[HSE06 hybrid DFT] monoclinic HfO2 (space group P21/c), In on Hf's site next to Ta on Hf's site, charge +1, spin 1/2, about C1 symmetry, nucleus: O with 1 Ta at 2.03 Å, 1 Hf at 2.04 Å and 1 In at 2.11 Å, 2.81 Å from the atom with the most spin: principal component of A(¹⁷O) with the smallest absolute value = -0.01 MHz, ¹⁷O principal hyperfine coupling constant (middle by magnitude) = 0.20 MHz, ¹⁷O HFC principal value Aii (greatest in magnitude) = -9.03 MHz, A_iso^core(¹⁷O) = 2.23 MHz
[HSE06 hybrid DFT] ordered Hf₀.₅Zr₀.₅O₂ (space group Pc), defect pair of F on the O site and Sc on the Hf site (FO–ScHf), polar orthorhombic phase, Hf and Zr in alternate (001) planes, charge -1, spin 1/2, on the O site with 2 Hf and 1 Zr at a mean 2.11 Å, about C1 symmetry, nucleus: O with 2 Hf at 2.03 to 2.16 Å and 1 Zr at 2.12 Å, 3.51 Å from the atom with the most spin: principal component of A(¹⁷O) with the smallest absolute value = -18.8 MHz, ¹⁷O principal hyperfine coupling constant (middle by magnitude) = -18.9 MHz, ¹⁷O HFC principal value Aii (greatest in magnitude) = -29.0 MHz, A_iso^core(¹⁷O) = 2.28 MHz
[HSE06 hybrid DFT] rutile stannic oxide (space group P4₂/mnm), Pd on the Sn site (PdSn), charge -1, spin 1/2, about C2h symmetry, nucleus: O with 1 Pd at 2.03 Å and 2 Sn at 2.05 Å, 2.03 Å from the atom with the most spin, mean of 2 alike: principal component of A(¹⁷O) with the smallest absolute value = -19.5 MHz, ¹⁷O principal hyperfine coupling constant (middle by magnitude) = -19.8 MHz, ¹⁷O HFC principal value Aii (greatest in magnitude) = -26.7 MHz, A_iso^core(¹⁷O) = 1.06 MHz
[HSE06 hybrid DFT] low quartz (silicon dioxide), defect pair of Hf on the Si site and N on the O site (HfSi–NO), charge +1, spin 1, about C1 symmetry, nucleus: O with 1 Si at 1.62 Å and 1 Hf at 1.91 Å, 2.73 Å from the atom with the most spin: principal component of A(¹⁷O) with the smallest absolute value = -2.58 MHz, ¹⁷O principal hyperfine coupling constant (middle by magnitude) = -3.02 MHz, ¹⁷O HFC principal value Aii (greatest in magnitude) = -12.9 MHz, A_iso^core(¹⁷O) = 2.75 MHz
[HSE06 hybrid DFT] θ-aluminum oxide, defect pair of Ga on the Al site and a H interstitial (Ga_Al–Hᵢ), charge 0, spin 1/2, on the Al site with 4 O at a mean 1.77 Å, about C1 symmetry, nucleus: O with 1 Ga at 1.89 Å and 3 Al at 1.93 to 1.98 Å, 2.28 Å from the atom with the most spin (remark: this charge is never the stable one): principal component of A(¹⁷O) with the smallest absolute value = -26.0 MHz, ¹⁷O principal hyperfine coupling constant (middle by magnitude) = -26.1 MHz, ¹⁷O HFC principal value Aii (greatest in magnitude) = -45.5 MHz, A_iso^core(¹⁷O) = 4.66 MHz
[HSE06 hybrid DFT] cubic indium(III) oxide, Pd on the In site (PdIn), charge 0, spin 1/2, on the In site with 6 O at a mean 2.18 Å, about Ci symmetry, nucleus: O with 1 Pd at 2.06 Å and 3 In at 2.17 to 2.24 Å, 2.06 Å from the atom with the most spin, mean of 2 alike: principal component of A(¹⁷O) with the smallest absolute value = -10.5 MHz, ¹⁷O principal hyperfine coupling constant (middle by magnitude) = -10.7 MHz, ¹⁷O HFC principal value Aii (greatest in magnitude) = -20.7 MHz, A_iso^core(¹⁷O) = 2.02 MHz
[HSE06 hybrid DFT] HfSiO₄ (hafnium orthosilicate) (space group I4₁/amd), Y on the Hf site (YHf), charge 0, spin 1/2, about C1 symmetry, nucleus: O with 1 Si at 1.66 Å and 2 Hf at 2.20 to 2.28 Å, 2.31 Å from the atom with the most spin (remark: the defect's images may have set the spin's place): principal component of A(¹⁷O) with the smallest absolute value = 4.21 MHz, ¹⁷O principal hyperfine coupling constant (middle by magnitude) = 5.53 MHz, ¹⁷O HFC principal value Aii (greatest in magnitude) = -160 MHz, A_iso^core(¹⁷O) = 46.4 MHz
[HSE06 hybrid DFT] MgO (magnesia) (space group Fm3̄m), Na on the Mg site (NaMg), charge 0, spin 1/2, about Cs symmetry, nucleus: O with 6 Mg at 2.08 to 2.12 Å, 2.92 Å from the atom with the most spin (remark: HSE06, which gave the structure, may spread the hole too far; its structure isn't quite that of the measured centre): principal component of A(¹⁷O) with the smallest absolute value = 3.69 MHz, ¹⁷O principal hyperfine coupling constant (middle by magnitude) = 3.74 MHz, ¹⁷O HFC principal value Aii (greatest in magnitude) = -10.4 MHz, A_iso^core(¹⁷O) = 3.81 MHz
[HSE06 hybrid DFT] rutile germania (space group P4₂/mnm), oxygen divacancy (VO–VO), charge +1, spin 1/2, about C2h symmetry, nucleus: O with 3 Ge at 1.87 to 1.92 Å, 4.45 Å from the atom with the most spin, mean of 2 alike: principal component of A(¹⁷O) with the smallest absolute value = -2.58 MHz, ¹⁷O principal hyperfine coupling constant (middle by magnitude) = -2.60 MHz, ¹⁷O HFC principal value Aii (greatest in magnitude) = -3.92 MHz, A_iso^core(¹⁷O) = 0.28 MHz
[HSE06 hybrid DFT] rutile (titania), Ru on the Ti site (RuTi), charge -1, spin 1/2, about D2h symmetry, nucleus: O with 3 Ti at 1.93 to 2.01 Å, 4.08 Å from the atom with the most spin, mean of 8 alike: principal component of A(¹⁷O) with the smallest absolute value = 0.00 MHz, ¹⁷O principal hyperfine coupling constant (middle by magnitude) = 0.03 MHz, ¹⁷O HFC principal value Aii (greatest in magnitude) = -0.99 MHz, A_iso^core(¹⁷O) = 0.16 MHz
[HSE06 hybrid DFT] β-Ga2O3 (space group C2/m), Pt on Ga's site, charge 0, spin 1/2, on the Ga site with 6 O at a mean 2.00 Å, about C1 symmetry, nucleus: O with 2 Ga at 1.84 to 1.95 Å and 1 Pt at 2.02 Å, 2.02 Å from the atom with the most spin: principal component of A(¹⁷O) with the smallest absolute value = -9.15 MHz, ¹⁷O principal hyperfine coupling constant (middle by magnitude) = -9.48 MHz, ¹⁷O HFC principal value Aii (greatest in magnitude) = -18.4 MHz, A_iso^core(¹⁷O) = 1.69 MHz
[HSE06 hybrid DFT] monoclinic ZrO2 (space group P21/c), Ge on Zr's site next to a vacancy of O, charge -1, spin 1/2, on the O site with 3 Zr at a mean 2.09 Å, about C1 symmetry, nucleus: O with 3 Zr at 2.08 to 2.16 Å, 2.97 Å from the atom with the most spin: principal component of A(¹⁷O) with the smallest absolute value = -7.20 MHz, ¹⁷O principal hyperfine coupling constant (middle by magnitude) = -7.25 MHz, ¹⁷O HFC principal value Aii (greatest in magnitude) = -10.9 MHz, A_iso^core(¹⁷O) = 0.68 MHz
[HSE06 hybrid DFT] cubic yttria (space group Ia3̄), Bi on the Y site (BiY), charge -1, spin 1/2, on the Y site with 6 O at a mean 2.28 Å, about C3 symmetry, nucleus: O with 3 Y at 2.20 to 2.30 Å and 1 Bi at 2.37 Å, 2.37 Å from the atom with the most spin, mean of 3 alike (remark: this charge is never the stable one): principal component of A(¹⁷O) with the smallest absolute value = -15.2 MHz, ¹⁷O principal hyperfine coupling constant (middle by magnitude) = -15.4 MHz, ¹⁷O HFC principal value Aii (greatest in magnitude) = -35.8 MHz, A_iso^core(¹⁷O) = 4.90 MHz
[HSE06 hybrid DFT] wurtzite zinc(II) oxide (space group P6₃mc), defect pair of Ag on the Zn site and N on the O site (AgZn–NO), charge 0, spin 1, about C1 symmetry, nucleus: O with 3 Zn at 1.95 to 1.96 Å and 1 Ag at 2.15 Å, 3.57 Å from the atom with the most spin (remark: the ground state is unsure): principal component of A(¹⁷O) with the smallest absolute value = -1.14 MHz, ¹⁷O principal hyperfine coupling constant (middle by magnitude) = -5.07 MHz, ¹⁷O HFC principal value Aii (greatest in magnitude) = -26.8 MHz, A_iso^core(¹⁷O) = 8.29 MHz